| formula | space group | case | functional | cell volume per atom [Å³ per atom] |
|---|---|---|---|---|
| BeCdNBr | P3m1 | at 5 GPa | MACE-MPA-0 (machine-learned potential) | 17 |
| MoTeSe | #160 | +2% biaxial strain in the (0001) plane | r2SCAN+rVV10 | 24 |